Calculated properties

CCSD(T)//ωB97X-D3(BJ) predicts that electron-impact polar dissociation of SH gas to H⁻ + S⁺ (remark: not checked against measurements) has a thermochemical reaction threshold ΔE(0 K) of 13.11 eV.